DFT results

[DFT-PBEsol] LiAgGa2Si2 (P-3m1, trigonal): near-Fermi-level density of states (DOS, window half-width ≈ 0.2 eV) = 0.235 states/eV per atom